Within DD-r2SCAN, Si on N's site next to a vacancy of N in beta-Si3N4 (P63/m) (on the N site with 3 Si neighbours at a mean 1.73 Å and the N site with 3 Si neighbours at a mean 1.74 Å, net spin 1 μB at charge +1 and 0 μB at charge 0, in a metastable form at charge +1) is found to have a (+/0) CTL above the VBM of 2.06 eV and a (+/0) CTL below the CBM of 4.90 eV.
the gas-phase dissociation Ga(NMe3)⁺ → Ga⁺ + NMe3 was studied in ωB97M-V//ωB97X-D3(BJ) (remark: not checked against measurements), where its dissociation energy (T = 0 K) equals 1.69 eV.
An O atom (bonded to 2 In and 1 Ga at 1.82 to 2.23 Å) in amorphous oxide with a metal composition of In:Ga:Zn = 3:1:1 (defect-free, quenched sample 4) was studied in r2SCAN with semicore states (remark: such values missed their lab check; a learned potential made the glass; the sign means little, as η is near 1), where its ¹⁷O NMR quadrupolar coupling parameter C_Q equals 3.11 MHz.
Within rev-vdW-DF2, PF3_ad → PF2_ad + F_ad on δ-Ni2Si (100) (Ni-terminated, axes b < a < c) (remark: this method missed its lab check) is found to have a barrier height from the adsorbed reactant to the transition state of 1.16 eV and a transition-state energy referenced to the vapor-phase reactant of -0.48 eV.